crystal, symmetry, system, method, remark, average volume per atom [Å^3/atom]
As4 Cd2 Ge1 Sn1, "Ama2, No. 40", -, r2SCAN, -, 27
Mn1 Ni3 Pd1, "I4mm, No. 107", -, r2SCAN, doubtful, 12
Br3 I1, "P-1, No. 2", external pressure of 1 GPa, r2SCAN+D3(BJ), -, 32
Cu1 Hf1 Si1, "P6₃/mmc, No. 194", -, SevenNet-0 (machine-learned potential), -, 16
CaScSb2, I4/mmm, -, r2SCAN+rVV10, -, 28
Ca2TiGeO6, I4/m, -, PBEsol, -, 11
Co3 Ru1, "P-6m2, No. 187", -, BEEF-vdW, -, 12
Cd1 Pb3 Se1 Te3, "Cm, No. 8", external pressure of 4 GPa, GFN1-xTB (tight binding), -, 27
N2 Pb1 Zr1, "I-42d, No. 122", -, r2SCAN, -, 19
Cd2 Ge1 Te4, "I-42m, No. 121", -, MACE-MPA-0 (machine-learned potential), -, 37
Mg3 Pb2 S4 Se1, "R3m, No. 160", -, SevenNet-0 (machine-learned potential), -, 28
Al3 In1 S1 Te5, "Cm, No. 8", external pressure of 3 GPa, rVV10, -, 28